HfSc4N4(10-11) slab (R-3m, rhombohedral), 11.0 Å slab
functional: DFT (r2SCAN)
average DOS within approximately ±0.2 eV of the Fermi level: 0.445 states/eV per atom

In2LaCsBr6 (R3, rhombohedral), neutral V_{Cs}, 40-atom supercell, referenced to the pure elements
functional: DFT (r2SCAN)
formation enthalpy: 3.69 eV

Al3NP2 (P3m1), neutral P vacancy (site 1 of 4), 48-atom cell
functional: vdW-DF-C09
remark: doubtful
net spin magnetisation per cell: 0.416 Bohr magnetons
maximum local spin moment: 0.051 Bohr magnetons

Pt5Co3Fe2(110) slab (P4/mmm, tetragonal), 3.8 Å slab
functional: hybrid DFT (HSE06)
remark: doubtful: it includes the strain energy of another functional's geometry
E_surf: 2.03 J/m²

Y2Pt2Bi (P4/mbm)
functional: HSE03+SOC
calculated E_g: 0.00 eV

Sc2Co3Cu2Au2 (Fmm2)
functional: DFT (PBEsol)
remark: doubtful: the cell and its end members may not have kept one structure
mixing energy relative to Sc2Co3Cu4 and Sc2Co3Au4 in the Fmmm structure: -37.42 meV/atom

Cu3AgTi2(11-20) slab (P3m1, trigonal), 5.4 Å slab
functional: DFT (r2SCAN)
average DOS within approximately ±0.2 eV of the Fermi level: 0.826 states/eV per atom

MnBaP2O7 (P-1, triclinic), neutral V_{P} (site 1 of 2), 44-atom supercell
functional: DFT (PBEsol)
net spin magnetisation per cell: 15 Bohr magnetons
maximum local spin moment: 3.328 Bohr magnetons

Cu3AlCo3 (Cm, monoclinic)
functional: DFT-LDA
average DOS within approximately ±0.4 eV of the Fermi level: 0.777 states/eV per atom
spin polarization around the Fermi energy: -45.12 %
maximum local spin moment: 1.591 Bohr magnetons

GaInS3 (Cmc21, orthorhombic), sheet, 2 layers thick
functional: PBEsol+D3(BJ)
effective mass of electrons: 0.26 m_0

Co5CuAl6 (Cmmm), neutral Al vacancy (next to 6 Al, 6 Co and 2 Cu), 36-atom cell, from the pure elements
functional: DFT (r2SCAN)
remark: doubtful: it includes the strain energy of another functional's geometry
formation enthalpy: 2.83 eV

Al2Pd4YLa (P-6m2, hexagonal), neutral Pd_{i}, 32-atom supercell
functional: WC
average DOS within approximately ±0.4 eV of the Fermi level: 0.547 states/eV per atom

ZrScN2 (P4/mmm, tetragonal)
functional: HLE17
calculated E_g: 0.00 eV

Rh2AgSn4 (R-3m)
functional: DFT-LDA
average DOS within approximately ±0.2 eV of the Fermi level: 0.434 states/eV per atom

MoNb2Ti(110) slab (F-43m, cubic), 4.5 Å slab
functional: DFT (r2SCAN)
E_surf: 2.25 J/m²

Hf4InN (P2/m)
functional: AM05
remark: doubtful: it includes the strain energy of another functional's geometry
formation energy from the elements: -0.77 eV per atom